Computed values

r2SCAN0 predicts that Co substituting for Zn in ZnTe (F-43m) (1 in 27) (remark: doubtful: the step to a band edge, which was taken from another method's bands, may not hold here) has a calculated largest energy gap near the Fermi level of 3.058 eV and a calculated gap between the highest occupied and lowest unoccupied levels of 3.058 eV. Experiment gives undoped ZnTe (F-43m) a band gap of 2.26 eV (bulk).
optB88-vdW predicts that a F-for-O substitution (F(O)) (site 2 of 3) in ordered Hf₀.₂₅Ti₀.₇₅O₂ (#71) (site fraction 1/32) has a calculated largest energy gap near the Fermi level of 2.075 eV and a calculated gap between the highest occupied and lowest unoccupied levels of 0.000 eV.
HSE06 predicts that a Rh-for-Mg substitution (Rh(Mg)) in orthorhombic magnesium silicon nitride (#33) (site fraction 1/8) has a calculated largest energy gap near the Fermi level of 2.391 eV, a calculated gap between the highest occupied and lowest unoccupied levels of 2.391 eV, a net μ_spin per cell of 1 μ_B and a largest on-site spin moment of 0.628 μ_B. As measured, undoped MgSiN2 (Pna21) has a band gap of 5.6 eV (X-ray emission and absorption).
HSE06 gives ordered MoSSe₀.₅Te₀.₅ (#160) a calculated largest energy gap near the Fermi level of 0.859 eV and a calculated gap between the highest occupied and lowest unoccupied levels of 0.859 eV.
WC gives Co1 Cr1 Mg1 S4 (#74) a calculated largest energy gap near the Fermi level of 0.245 eV and a calculated gap between the highest occupied and lowest unoccupied levels of 0.245 eV.
PBEsol gives a Mg-for-Sc substitution (Mg(Sc)) (site 2 of 2) in Al2 N3 Sc1 (#8) (site fraction 1/6) a calculated largest energy gap near the Fermi level of 3.410 eV and a calculated gap between the highest occupied and lowest unoccupied levels of 0.000 eV.
PBE0 gives a neutral Y vacancy in Y2Sc4InN7 (R-3m) (42-atom cell) (remark: doubtful: the moment doesn't fit the electron count, so bands are partly filled on this k-mesh) a calculated largest energy gap near the Fermi level of 1.193 eV, a calculated gap between the highest occupied and lowest unoccupied levels of 0.000 eV, a net μ_spin per cell of 2.5 μ_B and a largest on-site spin moment of 0.552 μ_B.
HSE06 predicts that a S-for-O substitution (S(O)) (site 1 of 4) in Sr₂GeO₄ (strontium orthogermanate) (#14) (site fraction 1/16) has a calculated largest energy gap near the Fermi level of 4.936 eV and a calculated gap between the highest occupied and lowest unoccupied levels of 4.936 eV.